Computed values

| formula | space group | theory | result |
|---|---|---|---|
| ScHf2 | C2/c | r2SCAN meta-GGA | resistivity × MFP, worst axis 20.2 ×10⁻¹⁶ Ω m² |
| Sc2RuGe2 | P4/mbm | r2SCAN meta-GGA | resistivity × MFP, worst axis 36.7 ×10⁻¹⁶ Ω m² |
| RuCr2V3 | P4/mmm, No. 123 | r2SCAN meta-GGA | resistivity × MFP, worst axis 15.4 ×10⁻¹⁶ Ω m²; spin polarization of the current -22 % |
| Ni12Fe3Cr | P4/mmm, No. 123 | r2SCAN meta-GGA | resistivity × MFP, worst axis 15.9 ×10⁻¹⁶ Ω m²; spin polarization of the current 33 % |
| Lu5Ge3 | P6_3/mcm, No. 193 | r2SCAN meta-GGA | resistivity × MFP, worst axis 44.3 ×10⁻¹⁶ Ω m² |
| Al2Ag2MgSr | P-3m1, No. 164 | r2SCAN meta-GGA | resistivity × MFP, worst axis 60.7 ×10⁻¹⁶ Ω m² |
| Ni5Tb2C3 | P4/mbm, No. 127 | r2SCAN meta-GGA | resistivity × MFP, worst axis 53.6 ×10⁻¹⁶ Ω m² |
| Hf5TiC5 | C2/m | r2SCAN meta-GGA | resistivity × MFP, worst axis 27.7 ×10⁻¹⁶ Ω m² |